Computed values

| Formula | System | Theory | Remark | Activation energy from the adsorbed state [eV] |
|---|---|---|---|---|
| α-cristobalite SiO2(101) with 4.9 single silanols per nm² | etch step (*O)3SiCl + H2O(g) → (*O)2SiCl(OH) + *OH (H2O breaking the Si-O back bond), 1.63 nm² cell | RPBE//r²SCAN+rVV10 | r2SCAN+rVV10 missed its lab check on barriers; a higher saddle may lie on the way | 1.91 |